Calculated properties

formula & case & functional & remark & result \\
\hline
α-cristobalite SiO2(101) surface with 4.9 single silanol groups per nm² & band of the bend of CH bonded to two C and Hf (mixed with the C-C stretch of CH bonded to two C and Hf; the highest in wavenumber of 6 such; 4 modes per cell) at the reacting site after the step O-H* + HfCp2Cl2 → O-Hf(C5H5)2Cl* + HCl, 1.6 nm² supercell & rev-vdW-DF2 & such values missed their lab check in r2SCAN+rVV10; the product may have lower forms & intensity-weighted mean harmonic frequency 1430 cm⁻¹ \\
A-type La2O3 & complex of a zirconium atom occupying a lanthanum lattice site and an aluminum atom occupying a lanthanum lattice site, charge +1, C1 but nearly Cs symmetry, local vibrational mode: the highest of 4 found about its light atoms & RPBE at r²SCAN's lattice & its lab check passed, but had no case like this & harmonic wavenumber 687 cm⁻¹ \\
hexagonal GaN & complex of beryllium at an interstitial site and a beryllium atom occupying a gallium lattice site, charge +1, Cs symmetry, local vibrational mode: the highest of 10, shared by the defect's Be and Be & r2SCAN meta-GGA & - & harmonic wavenumber 1063 cm⁻¹; ν̃_harm (¹⁴N → ¹⁵N at an N 1.59 Å from the defect Be) 1057 cm⁻¹ \\
pristine Ru(0001) slab & band of the antisymmetric N-C stretch of CH3 bonded to N (mixed with the rock of CH3 bonded to N; the 2nd highest in wavenumber of 3 such; one mode per cell) at the reacting site after the step Ti(NMe2)4 → Ti(NMe2)3* + NMe2*, 1.0 nm² supercell & rev-vdW-DF2 & such values missed their lab check in r2SCAN+rVV10; the product may have lower forms & harmonic wavenumber 1100 cm⁻¹ \\
Si(110) with adsorbed H covering the rest of the surface & band of the Si-H stretch of SiH bonded to three Si (4 modes per cell) at the reacting site after the step SnCl4(g) → SnCl3* + Cl* (at two bonded surface atoms (bare Si and bare Si)), 1.3 nm² supercell & GGA-PBEsol & the product may have lower forms & intensity-weighted mean harmonic frequency 2107 cm⁻¹ \\
beta-Si3N4 & complex of a silicon antisite on the nitrogen site and a germanium atom occupying a silicon lattice site, charge +2, Cs symmetry, local vibrational mode: the highest of 3, mainly a stretch of N-Si & HSE06 at r²SCAN's lattice & may lie within the host's longitudinal optical band & harmonic wavenumber 1142 cm⁻¹ \\
2H-WS2 & carbon atom occupying a sulfur lattice site, 2H polytype, at the measured lattice, charge -2, C3v symmetry, local vibrational mode: the 3rd highest of 3, mostly of atoms other than the defect's C, in a phonon gap & GGA-PBEsol & its lab check passed, but had no case like this & harmonic wavenumber 190 cm⁻¹ \\
pristine Mo(110) slab & band of the rock of CH3 bonded to C (mixed with the bend of CH bonded to two C and N; the 4th highest in wavenumber of 8 such; 2 modes per cell) at the reacting site after the step SiH3(NiPr2) → SiH3* + NiPr2*, 1.1 nm² supercell & GGA-PBEsol & such values missed their lab check in r2SCAN+rVV10; the product may have lower forms & intensity-weighted mean harmonic frequency 842 cm⁻¹ \\